With rVV10, we obtain for a two-dimensional structure of monoclinic AsS$_2$ (C2) (2 layers) (remark: doubtful: the cells may differ in a second way, such as a distortion that only some of them made, so their differences needn't come from the stated change) a conduction band minimum below the vacuum level of 3.92 eV.
Calculations on a (100)-oriented surface of orthorhombic Ca$_2$CdAsBi (Cmc2$_1$) (8.9 Å film) with HSE06 yield a conduction band minimum below the vacuum level of 3.29 eV.
Calculations on a (11-20)-oriented surface of rhombohedral ordered AlP$_{0.4}$Sb$_{0.6}$ (R3m) (4.2 Å film) with HSE06 yield a conduction band minimum below the vacuum level of 3.51 eV.
With PBEsol, we obtain for a (11-20)-oriented surface of rhombohedral BaHfP$_2$ (R-3m) (3.9 Å film) a conduction band minimum below the vacuum level of 2.88 eV.
Calculations on a (010)-oriented surface of orthorhombic Rb$_2$CdO$_2$ (Pbcn) (9.5 Å film) with PBEsol yield a conduction band minimum below the vacuum level of 2.07 eV.
Calculations on a (110)-oriented surface of monoclinic Sr$_3$Al$_2$Ge$_4$ (C2/m) (3.9 Å film) with r2SCAN+D3(BJ) yield a conduction band minimum below the vacuum level of 2.68 eV.
With r2SCAN, we obtain for the (11-20) surface of ilmenite NiTiO3 (R-3) (7.5 Å film) (remark: not the ground state) a conduction band minimum below the vacuum level of 5.03 eV.
Calculations on a (11-20)-oriented surface of trigonal BaCu$_2$Se$_2$ (P-3m1) (10.4 Å film) with r2SCAN yield a conduction band minimum below the vacuum level of 2.18 eV.
Calculations on a (110)-oriented surface of tetragonal Zn$_2$PAt (I-42d) (6.3 Å film) with r2SCAN yield a conduction band minimum below the vacuum level of 3.62 eV.
With rMS-RPBEl, we obtain for a (010)-oriented surface of orthorhombic Ag$_2$SnSSe$_2$ (Cmc2$_1$) (7.2 Å film) a conduction band minimum below the vacuum level of 4.35 eV.
With GAM, we obtain for the (110) surface of beta-RbCrCl3 (C2/m) (12.0 Å film) (remark: not the ground state) a conduction band minimum below the vacuum level of 3.48 eV.
Calculations on a two-dimensional structure of rhombohedral MoSSe (R3m) (1 layer) with MS1 (remark: doubtful) yield a conduction band minimum below the vacuum level of 4.38 eV.